monoclinic P21/c HfO2 doped with 6.25% Ce on the cation sites (+3% biaxial strain relative to the polar phase's (111) plane, lowest-energy orientation for this phase, one Hf30Ce2O64 SQS cell) was studied in HSE06 on r2SCAN+rVV10 geometries (remark: not checked against measurements), where its computed bandgap (counting any defect levels) equals 4.18 eV.